DFT results

Ho$_5$Si$_2$B$_8$ in P4/mbm, tetragonal
functional: DFT-r2SCAN
remark: 4f moments left out
net spin moment: 0.00 μ_B/atom

NiBF$_5$(110) slab in I-4, tetragonal
functional: r²SCAN+U
surface energy σ: 0.36 J/m²

Sc$_3$CuO$_6$ in Ibca, orthorhombic
functional: DFT-r2SCAN
crystal density: 4.26 g/cm3
E$_{hull}$ (compound itself excluded from the hull): 101 meV per atom
cohesive energy E$_c$: 6.25 eV/atom

MgBaLi$_2$Te$_3$ in C2/m, monoclinic
functional: DFT-r2SCAN
crystal density: 3.99 g/cm3
E$_{hull}$ (compound itself excluded from the hull): 43 meV per atom
cohesive energy E$_c$: 3.34 eV/atom

CuNbF8 in C2/m
functional: r²SCAN+rVV10
formation energy from the elements: -2.67 eV/atom

Sm3Ru4Ge13 in Pm-3n, (110) surface, another cut
functional: DFT-r2SCAN
surface energy σ: 1.18 J/m²

CuAsSe$_2$(010) slab in Cmc2$_1$, orthorhombic
functional: r²SCAN+rVV10
workfunction: 4.46 eV

HfGe2O6 in P-31m
functional: DFT-PBEsol
cell volume per atom: 10.4 Å3/atom